DFT results

According to r2SCAN+rVV10, a lone Mn atom adsorbed on Al(111) with both in-plane lattice constants expanded by 1.5% has a distance to the closest Al atom at the energetically most favorable site of 2.62 Å, an adsorption height at the most stable site, measured from the clean surface's topmost atom of 1.99 Å, a Bader partial charge at the energetically preferred site of -0.12 e, a Hirshfeld spin moment (absolute value) of the adsorbed atom at its global-minimum adsorption site of 4.72 μ_B and an E(hcp) − E(fcc) of -0.035 eV.